Calculated properties

compound	symmetry	case	method	remark	result	experimental value
hexagonal close-packed aluminium	-	(0001)-oriented surface, 9.4 Å slab	EAM (force field)	-	surface energy 0.8 J/m²	Al (Fm-3m): mean surface energy = 0.98 J/m² (crystal-vapor)
NiCu	C2/m	(001) surface, 16.8 Å film	r2SCAN+rVV10	doubtful: it includes the strain energy of another functional's geometry	surface energy 2.4 J/m²	-
hexagonal CsZnBr3	P63/mmc	-	RPBE	-	volume 35 Å³ per atom	-
L10 MnGa	-	(110)-oriented surface, 15.3 Å slab	PET-OMat-S (machine-learned potential)	-	surface energy 1.3 J/m²	-